Computed values

compound  symmetry  system  functional  remark  ideal tensile strength (first maximum of the true stress) [GPa]  critical engineering strain εc at peak tensile stress [%]  change in ideal tensile strength relative to the pure host [%]
Ru  P6₃/mmc, no. 194  ordered alloy with selenium at a site fraction x = 1/16 on the ruthenium sublattice, neutral Ru15Se cell of symmetry Pm, in tension along [0001], other stresses relaxed  RPBE  not checked against measurements; the cell distorts with no load, and only one orientation of that was followed; earlier instabilities weren't tested; the pure host has one before its peak  25.9  10  -35.0